DFT results

Within DFT (r2SCAN), B bound to the Nb vacancy in tetragonal niobium trialuminide (NbAl<sub>3</sub>) [I4/mmm] (B coordinated by 4 Al and 1 Nb) is found to have a closest B-Al contact of 2.05 angstrom, a closest B-Nb contact of 2.42 angstrom and an off-centre distance of boron from the closest ideal niobium site (vacated) of 1.48 angstrom.